DFT results

gas-phase ligand exchange MoH2(EtCp)2 + Al(CH3)3 → MoH(EtCp)2(CH3) + AlH(CH3)2 by ωB97M-V//ωB97X-D3(BJ) (remark: not checked against measurements) => ΔH of reaction at 298 K 82.4 kJ/mol, reaction Gibbs energy ΔrG at 100 °C and 1 bar 86.0 kJ/mol, reaction Gibbs energy ΔrG at 200 °C and 1 bar 86.6 kJ/mol, reaction Gibbs energy ΔrG at 300 °C and 1 bar 87.1 kJ/mol, reaction Gibbs energy ΔrG at 400 °C and 1 bar 87.6 kJ/mol
ligand redistribution Ti(CH3)Cl3(g) + AlI3(g) → TiCl3I(g) + Al(CH3)I2(g) by r2SCAN-D4//ωB97X-D3(BJ) (remark: not checked against measurements) => ΔH of reaction at 298 K -23.5 kJ/mol